Simulation summary

[r²SCAN on HSE06 geometries] InGaZnO4 (space group P2/m), Co on Ga's site, Ga and Zn ordered in rows, charge 0, spin 2, about Cs symmetry, nucleus: In with 6 O at 2.16 to 2.24 Å, 3.66 Å from the atom with the most spin: quadrupolar coupling constant CQ of ¹¹⁵In = 181 MHz, integrated spin magnetization in the atom's Voronoi volume = 0.000 electrons
[DD-PBE0 on HSE06 geometries] bixbyite indium sesquioxide, defect pair of a missing O atom and C incorporated on the O sublattice, charge +1, spin 1/2, about C1 symmetry, nucleus: In with 1 C at 2.11 Å and 4 O at 2.11 to 2.26 Å, 2.11 Å from the atom with the most spin (remark: this charge is never the stable one): quadrupolar coupling constant CQ of ¹¹⁵In = -461 MHz, integrated spin magnetization in the atom's Voronoi volume = -0.005 electrons